DFT results

formula & system & theory & remark & ⟨d⟩ of the stretching bonds [angstrom] & hydrogen-bonded H···Cl separation [angstrom] \\
\hline
hydroxylated α-cristobalite SiO$_2$(101) (single silanols, 4.9 OH/nm²) & band of the O-H stretch of weakly hydrogen-bonded OH bonded to Si (2 modes per cell) at the reacting site after the step O-MoCl4* + SiH4 → O-MoHCl3* + SiH3Cl (earlier: MoCl5 binds at O-H and loses Cl as HCl), computational cell 1.6 nm² in area & r2SCAN+rVV10 & the product may have lower forms & 0.965 & 2.45 \\